Calculated properties

| Compound | System | Theory | Remark | Adsorption energy (negative if bound) [eV] |
|---|---|---|---|---|
| NH3 adsorbed on α-cristobalite SiO2(101) with 4.9 NH2 per nm² | coverage 0.61 per nm², intact | RPBE-D3//r2SCAN+rVV10 | not checked against measurements; the surface is metastable, as it has a lower form | -0.41 |